Calculated properties

| compound | space group | functional | result |
|---|---|---|---|
| Y₅Ga₂Al | I4/mcm | r2SCAN | n(Al 3p) per atom summed over filled states 2.7; occupied Al 3p band centre relative to EF -1.41 eV |
| Li₃In(BO₃)₂ | P2₁/c | r2SCAN | n(In 5s) per atom summed over filled states 0.5; In 5s-band center vs. VBM (occupied states) -5.29 eV; n(In 5p) per atom summed over filled states 0.8; In 5p-band center vs. VBM (occupied states) -3.68 eV; n(B 2p) per atom summed over filled states 1.0; B 2p-band center vs. VBM (occupied states) -4.18 eV |
| YPt2GaAl | I-4m2 | r2SCAN | n(Ga 4p) per atom summed over filled states 2.3; occupied Ga 4p band centre relative to EF -4.09 eV; n(Al 3p) per atom summed over filled states 2.1; occupied Al 3p band centre relative to EF -4.19 eV |
| La₃AgSiSe₇ | P6₃ | r2SCAN | n(Ag 4d) per atom summed over filled states 9.8; Ag 4d-band center vs. VBM (occupied states) -3.74 eV; n(La 5d) per atom summed over filled states 1.7; n(La 4f) per atom summed over filled states 0.2; La 4f-band center vs. VBM (occupied states) -1.23 eV; n(Si 3p) per atom summed over filled states 2.3 |
| Pd₇Zn₃ | C2/m | r2SCAN | n(Pd 4d) per atom summed over filled states 9.5; occupied Pd 4d band centre relative to EF -2.46 eV; n(Zn 3d) per atom summed over filled states 10; occupied Zn 3d band centre relative to EF -6.89 eV |
| NbV3O8 | Cm | r2SCAN+U | n(Nb 4d) per atom summed over filled states 2.5; Nb 4d-band center vs. VBM (occupied states) -5.80 eV; n(V 3d) per atom summed over filled states 3.0; V 3d-band center vs. VBM (occupied states) -3.21 eV; n(O 2p) per atom summed over filled states 4.9; O 2p-band center vs. VBM (occupied states) -4.28 eV |
| ScBC | Immm | r2SCAN | n(Sc 3d) per atom summed over filled states 2.0; occupied Sc 3d band centre relative to EF -3.20 eV; n(B 2p) per atom summed over filled states 2.4; occupied B 2p band centre relative to EF -5.89 eV; n(C 2p) per atom summed over filled states 3.2; occupied C 2p band centre relative to EF -6.84 eV |
| ScPd₅Cu₂ | Pbam | r2SCAN | n(Sc 3d) per atom summed over filled states 1.7; occupied Sc 3d band centre relative to EF -3.02 eV; n(Pd 4d) per atom summed over filled states 9.4; occupied Pd 4d band centre relative to EF -2.85 eV; n(Cu 3d) per atom summed over filled states 9.8; occupied Cu 3d band centre relative to EF -2.39 eV |
| CuCo₂Cl₆ | C2/c | r2SCAN+U+rVV10 | n(Cu 3d) per atom summed over filled states 9.3; Cu 3d-band center vs. VBM (occupied states) -1.92 eV; n(Co 3d) per atom summed over filled states 7.2; Co 3d-band center vs. VBM (occupied states) -3.05 eV; n(Cl 3p) per atom summed over filled states 5.6; Cl 3p-band center vs. VBM (occupied states) -2.19 eV |
| Rb₃YU₂Te₆ | C2/m | r2SCAN+rVV10 | n(Rb 4p) per atom summed over filled states 6.0; Rb 4p-band center vs. VBM (occupied states) -12.27 eV; n(Y 4d) per atom summed over filled states 1.8; n(U 6d) per atom summed over filled states 2.0; n(U 5f) per atom summed over filled states 3.2; U 5f-band center vs. VBM (occupied states) -0.20 eV |
| Sc4SnN3 | P63/mmc | r2SCAN | n(N 2p) per atom summed over filled states 4.2; occupied N 2p band centre relative to EF -4.16 eV |
| Ba₄SiAt₄ | C2/m | r2SCAN+rVV10 | n(Ba 5p) per atom summed over filled states 6.0; Ba 5p-band center vs. VBM (occupied states) -14.06 eV; n(Si 3p) per atom summed over filled states 4.5; Si 3p-band center vs. VBM (occupied states) -0.33 eV; n(At 6p) per atom summed over filled states 5.7; At 6p-band center vs. VBM (occupied states) -3.72 eV |
| LuBiO₃ | Pnma | r2SCAN | n(Lu 5d) per atom summed over filled states 1.2; Lu 5d-band center vs. VBM (occupied states) -3.36 eV; n(Lu 4f) per atom summed over filled states 14; Lu 4f-band center vs. VBM (occupied states) -2.28 eV; n(Bi 6s) per atom summed over filled states 1.7; Bi 6s-band center vs. VBM (occupied states) -8.13 eV |
| Rb₆AuBr₃Cl₂ | C2/m | r2SCAN+rVV10 | n(Cl 3p) per atom summed over filled states 5.8; Cl 3p-band center vs. VBM (occupied states) -1.78 eV |
| LaGa | Pm-3m | r2SCAN | n(Ga 4p) per atom summed over filled states 1.9; occupied Ga 4p band centre relative to EF -1.39 eV |
| K₃GdAt₆ | C2 | r2SCAN+rVV10 | n(At 6p) per atom summed over filled states 5.5; At 6p-band center vs. VBM (occupied states) -0.99 eV |
| NaTlSrI₄ | Imma | r2SCAN+rVV10 | n(Tl 6s) per atom summed over filled states 2.0; Tl 6s-band center vs. VBM (occupied states) -3.93 eV; n(Tl 6p) per atom summed over filled states 1.0; n(I 5p) per atom summed over filled states 5.6; I 5p-band center vs. VBM (occupied states) -1.62 eV |
| HfZrTiNi₂Pd₂As₄ | Pm | r2SCAN | n(Hf 5d) per atom summed over filled states 3.0; occupied Hf 5d band centre relative to EF -3.34 eV; n(Zr 4d) per atom summed over filled states 3.2; occupied Zr 4d band centre relative to EF -3.05 eV; n(Ti 3d) per atom summed over filled states 2.9; occupied Ti 3d band centre relative to EF -2.35 eV |
| Cs₆WAs₄ | P6₃mc | r2SCAN+rVV10 | n(Cs 5p) per atom summed over filled states 5.9; Cs 5p-band center vs. VBM (occupied states) -9.81 eV; n(W 5d) per atom summed over filled states 4.8; W 5d-band center vs. VBM (occupied states) -2.31 eV; n(As 4s) per atom summed over filled states 1.7; As 4s-band center vs. VBM (occupied states) -9.74 eV |
| MgMoO₄ | C2/c | r2SCAN+rVV10 | n(Mo 4d) per atom summed over filled states 3.3; Mo 4d-band center vs. VBM (occupied states) -3.96 eV; n(O 2p) per atom summed over filled states 4.9; O 2p-band center vs. VBM (occupied states) -2.20 eV |
| Ta₃V₃B₄ | Amm2 | r2SCAN | n(Ta 5d) per atom summed over filled states 4.0; occupied Ta 5d band centre relative to EF -2.88 eV; n(V 3d) per atom summed over filled states 3.9; occupied V 3d band centre relative to EF -1.74 eV; n(B 2p) per atom summed over filled states 2.6; occupied B 2p band centre relative to EF -3.64 eV |
| La₄AcN₅ | Immm | r2SCAN | n(La 5d) per atom summed over filled states 1.5; La 5d-band center vs. VBM (occupied states) -1.78 eV; n(La 4f) per atom summed over filled states 0.2; La 4f-band center vs. VBM (occupied states) -1.34 eV; n(Ac 6d) per atom summed over filled states 1.4; Ac 6d-band center vs. VBM (occupied states) -1.83 eV |
| CaLaPdGe2 | C2/m | r2SCAN | n(Ge 4s) per atom summed over filled states 1.5; occupied Ge 4s band centre relative to EF -8.43 eV; n(Ge 4p) per atom summed over filled states 3.1; occupied Ge 4p band centre relative to EF -2.35 eV |
| Y₂PtCu₃ | Pmm2 | r2SCAN | n(Y 4d) per atom summed over filled states 2.1; occupied Y 4d band centre relative to EF -2.67 eV; n(Pt 5d) per atom summed over filled states 9.1; occupied Pt 5d band centre relative to EF -3.53 eV; n(Cu 3d) per atom summed over filled states 9.7; occupied Cu 3d band centre relative to EF -3.12 eV |
| Eu₃In₂O₇ | Cmc2₁ | r2SCAN | n(In 5p) per atom summed over filled states 0.7; occupied In 5p band centre relative to EF -4.34 eV; n(O 2p) per atom summed over filled states 4.9; occupied O 2p band centre relative to EF -3.23 eV |
| La2Zn5Ge | Cmcm | r2SCAN | n(La 5d) per atom summed over filled states 2.7; occupied La 5d band centre relative to EF -2.13 eV; n(La 4f) per atom summed over filled states 0.2; occupied La 4f band centre relative to EF -1.38 eV; n(Zn 3d) per atom summed over filled states 10; occupied Zn 3d band centre relative to EF -7.36 eV |
| C₂₆H₂₀N₂O₂S₄ | P-1 | r2SCAN+rVV10 | n(C 2p) per atom summed over filled states 2.7; C 2p-band center vs. VBM (occupied states) -5.39 eV; n(H 1s) per atom summed over filled states 0.7; H 1s-band center vs. VBM (occupied states) -5.82 eV; n(O 2p) per atom summed over filled states 4.6; O 2p-band center vs. VBM (occupied states) -4.58 eV |
| Y5Pd4Zn | P4/mmm | r2SCAN | n(Y 4d) per atom summed over filled states 2.1; occupied Y 4d band centre relative to EF -2.27 eV; n(Pd 4d) per atom summed over filled states 9.3; occupied Pd 4d band centre relative to EF -3.39 eV; n(Zn 3d) per atom summed over filled states 9.9; occupied Zn 3d band centre relative to EF -7.31 eV |
| C₃H₃CuN₂ | P2₁/c | r2SCAN+rVV10 | n(Cu 3d) per atom summed over filled states 9.6; Cu 3d-band center vs. VBM (occupied states) -1.45 eV; n(C 2p) per atom summed over filled states 2.7; C 2p-band center vs. VBM (occupied states) -5.87 eV; n(N 2p) per atom summed over filled states 3.7; N 2p-band center vs. VBM (occupied states) -5.13 eV |
| CdMnGeCl6 | P42nm | r2SCAN+U+rVV10 | n(Cd 4d) per atom summed over filled states 10; Cd 4d-band center vs. VBM (occupied states) -7.63 eV; n(Mn 3d) per atom summed over filled states 5.2; Mn 3d-band center vs. VBM (occupied states) -3.13 eV; n(Ge 4s) per atom summed over filled states 2.0; Ge 4s-band center vs. VBM (occupied states) -5.62 eV |
| CePtGa₃ | I4mm | r2SCAN | n(Ce 5d) per atom summed over filled states 2.1; occupied Ce 5d band centre relative to EF -2.46 eV; n(Ce 4f) per atom summed over filled states 1.2; occupied Ce 4f band centre relative to EF -0.35 eV; n(Pt 5d) per atom summed over filled states 8.9; occupied Pt 5d band centre relative to EF -3.70 eV |
| FeIr₃ | Pmmm | r2SCAN | n(Fe 3d) per atom summed over filled states 6.5; occupied Fe 3d band centre relative to EF -3.48 eV; n(Ir 5d) per atom summed over filled states 7.9; occupied Ir 5d band centre relative to EF -3.82 eV |